{"compound": "ZnInGaO4", "space_group": "R3m", "system": "Sb on Zn's site, ordered model, charge +2, 1 unpaired electron", "method": "GGA-PBEsol", "remark": "its small supercell probably lowers the symmetry", "smallest eigenvalue of the on-site force-constant matrix of Sb [eV/Å²]": 23.3, "on-site force constant of Sb along the intermediate principal axis [eV/Å²]": 25.3, "largest eigenvalue of the on-site force-constant matrix of Sb [eV/Å²]": 25.6}